First-principles data

HoBi2O4Br [P4/mmm] by r²SCAN → electron Frohlich coupling 1.39, electron polaron binding 62 meV, electron polaron mass 0.34 m_e, hole Frohlich coupling 2.76, hole polaron binding 127 meV, mean longitudinal polar phonon 44 meV
spinel trihafnium tetranitride by r²SCAN → electron Frohlich coupling 0.853, electron polaron binding 62 meV, electron polaron mass 0.39 m_e, hole Frohlich coupling 1.31, hole polaron binding 97 meV, hole polaron mass 0.94 m_e
monoclinic CsYP2O7 [P21/c] by r²SCAN → electron Frohlich coupling 3.49, electron polaron binding 168 meV, electron polaron mass 1.1 m_e, hole Frohlich coupling 15.2, mean longitudinal polar phonon 46 meV
MgGa$_2$S$_4$ (magnesium gallium sulfide) [C2/c, #15] by r²SCAN → electron Frohlich coupling 0.877, electron polaron binding 35 meV, electron polaron mass 0.33 m_e, hole Frohlich coupling 2.87, hole polaron binding 118 meV, mean longitudinal polar phonon 40 meV
ZnIn$_3$AsSe$_4$ [P1, #1] by r2SCAN+rVV10 and r2SCAN → electron Frohlich coupling 0.326, electron polaron binding 8.2 meV, electron polaron mass 0.12 m_e, hole Frohlich coupling 0.731, hole polaron binding 19 meV, mean longitudinal polar phonon 25 meV
Li$_3$BO$_3$ (trilithium borate) [P2$_1$/c, #14] by r²SCAN → electron Frohlich coupling 2.66, electron polaron binding 239 meV, electron polaron mass 1.2 m_e, hole Frohlich coupling 7.40, mean longitudinal polar phonon 86 meV
K$_4$Be$_3$O$_5$ [C2/c, #15] by r²SCAN → electron Frohlich coupling 3.56, electron polaron binding 163 meV, electron polaron mass 1.1 m_e, hole Frohlich coupling 15.3, mean longitudinal polar phonon 43 meV
chalcopyrite zinc tin nitride by r²SCAN → electron Frohlich coupling 0.154, electron polaron binding 11 meV, electron polaron mass 0.060 m_e, hole Frohlich coupling 0.636, hole polaron binding 47 meV, hole polaron mass 1.2 m_e
InSiS$_3$ [P-31m, #162] by r2SCAN+rVV10 and r2SCAN → electron Frohlich coupling 0.672, electron polaron binding 22 meV, electron polaron mass 0.25 m_e, hole Frohlich coupling 1.95, hole polaron binding 65 meV, hole polaron mass 2.4 m_e
alpha-quartz silicon(IV) oxide [P3$_2$21, #154] by r²SCAN → electron Frohlich coupling 1.62, electron polaron binding 174 meV, electron polaron mass 0.68 m_e, mean longitudinal polar phonon 105 meV
CaPdF$_6$ [R-3, #148] by r²SCAN → electron Frohlich coupling 7.66, mean longitudinal polar phonon 50 meV
Na$_3$SiO$_3$(OH)·H$_2$O [P2$_1$/c, #14] by r²SCAN → electron Frohlich coupling 2.69, electron polaron binding 187 meV, electron polaron mass 0.83 m_e, mean longitudinal polar phonon 67 meV
LaTeF [P-6m2, #187] by r²SCAN → electron Frohlich coupling 1.05, electron polaron binding 30 meV, electron polaron mass 0.37 m_e, hole Frohlich coupling 1.59, hole polaron binding 46 meV, hole polaron mass 1.2 m_e
BaAgAuS$_2$ [Cmme, #67] by r²SCAN → electron Frohlich coupling 1.93, electron polaron binding 41 meV, electron polaron mass 0.81 m_e, hole Frohlich coupling 1.58, hole polaron binding 34 meV, hole polaron mass 0.56 m_e
Ba$_3$WO$_6$ (tribarium tungstate) [C2/m, #12] by r²SCAN → electron Frohlich coupling 2.92, electron polaron binding 175 meV, electron polaron mass 1.5 m_e, hole Frohlich coupling 4.55, hole polaron binding 278 meV, hole polaron mass 6.3 m_e
ordered Mg$_{0.25}$Zn$_{0.75}$S [P-43m, #215] by r²SCAN → electron Frohlich coupling 0.621, electron polaron binding 28 meV, electron polaron mass 0.24 m_e, hole Frohlich coupling 1.28, hole polaron binding 58 meV, hole polaron mass 1.2 m_e